Computed values

Q: What does LAK on r2SCAN geometries give for an O atom (bonded to 3 Ga at 1.85 to 1.94 Å) in amorphous indium gallium zinc oxide with an atomic ratio of In:Ga:Zn = 2:3:1 (defect-free, quenched sample 5) (remark: such values missed their lab check; a learned potential made the glass)?
A: The C_Q (e²qQ/h) of ¹⁷O is 6.23 MHz.

Q: What does DFT-PBEsol give for the band of the rock of CH3 bonded to N (mixed with the antisymmetric N-C stretch of CH3 bonded to N; the 2nd highest in wavenumber of 4 such; 2 modes per cell) at the reacting site before the step O-H* + O-SiMe2(NMe2)* → (O)2SiMe2* + HNMe2 (earlier: SiMe2(NMe2)2 binds at O-H and loses NMe2 as HNMe2) on a-SiO2 terminated by OH at an areal density of 4.1 nm⁻² (1.5 nm² cell) (remark: such values missed their lab check in r2SCAN+rVV10; one small patch, and a learned potential made the glass)?
A: The harmonic freq. (intensity-weighted avg.) is 1147 cm^-1.

Task: estimate the B3LYP-D4/C-PCM result for the second transition state in the aqueous cleavage of the Si-Si bond of SiH(SiH3)F-SiH3 (a cluster model of silicon) by water (helped by NH3) (3 further explicit waters, etchant at 1 mol/L, associative path; at this point: Si-Si breaks and H transfer).
Answer: Si–Si distance to the leaving group 3.587 Å and magnitude of the imaginary frequency ν‡ 56 cm^-1

Q: What does r2SCAN+rVV10 give for a single sheet of AlS in the GaSe structure type on a polar single sheet of Ga2S3 in the α-In2Se3 structure type (1×1 on 1×1 cells, the polar layer strained to fit, the polar layer's dipole away from GaSe-type AlS, which lies on its sixfold side) (remark: not checked against measurements)?
A: The valence band offset (GaSe-type AlS's edge minus the polar layer's) is 0.695 eV, the valence band edge of GaSe-type AlS relative to the vacuum below the polar layer is -4.782 eV, the conduction band offset (GaSe-type AlS's edge minus the polar layer's) is 0.912 eV and the conduction band edge of GaSe-type AlS relative to the vacuum below the polar layer is -2.424 eV.

Task: estimate the HSE06 on r2SCAN geometries result for an O atom (bonded to 1 Ga and 2 Zn; 2.97 Å from the defect) at an O vacancy holding one H (charge -1; as H on metal; the missing O was bonded to 2 Ga and 1 Zn; nearest metals Ga at 1.4 Å, Ga at 2.0 Å, Zn at 2.0 Å, Ga at 3.3 Å and Ga at 3.5 Å) in a-GaZnO (Ga:Zn = 1:1) (remark: such values missed their lab check; a learned potential made the glass; metals trap two of the electrons; includes a lasting rearrangement of the glass).
Answer: C_Q (e²qQ/h) of ¹⁷O -4.09 MHz

Task: estimate the LAK result for interstitial O in a TiN(001)/m-HfO2(010)/TiN(001) stack with an excess of 7.5 O per nm² (8.1 Å from the electrode's outer plane at interface 1, in the monoclinic HfO2, 9.4×10¹³ per cm²) (remark: one site in one model; a lone defect's would differ; only one void was searched; not checked against measurements).
Answer: formation energy at the metal gate Fermi level, chemical potential from O2 molecules -0.14 eV

Task: estimate the HSE06 on r2SCAN geometries result for an H atom (neighbours In at 1.81 Å (which has 5 O), Zn at 1.81 Å (4 O); nearest O at 2.54 and 2.56 Å) at interstitial H (charge -1; as H on metal; nearest metals In at 1.8 Å, Zn at 1.8 Å, Zn at 2.8 Å, Zn at 2.9 Å and Zn at 3.0 Å) in a-InZnO (In:Zn = 1:5) (remark: such values missed their lab check, which had only other elements; a learned potential made the glass; usually not the lowest form at this charge).
Answer: NQCC C_Q for ²H 0.069 MHz and EFG asymmetry parameter η 0.12

Q: What does G0W0@ωB97X-D3(BJ)//ωB97X-D3(BJ) give for gaseous C6H5Br (name: bromobenzene) (remark: not checked against measurements)?
A: The binding energy of the occupied level numbered 14 from the HOMO, degenerate sets counted once is 20.2 eV, the binding energy of the occupied level numbered 15 from the HOMO, degenerate sets counted once is 23.0 eV, the binding energy of the occupied level numbered 16 from the HOMO, degenerate sets counted once is 24.0 eV, the binding energy of the occupied level numbered 17 from the HOMO, degenerate sets counted once is 25.2 eV and the binding energy of the occupied level numbered 18 from the HOMO, degenerate sets counted once is 27.1 eV.